First-principles data

DFT-r2SCAN gives LaB$_{3}$O$_{6}$ (space group No. 4) a modulus of elasticity in shear of 113 GPa and a modulus of elasticity in tension of 275 GPa. DFT-PBE predicts that Li$_{2}$Ga (space group No. 63) has a modulus of elasticity in shear of 28 GPa and a modulus of elasticity in tension of 65 GPa.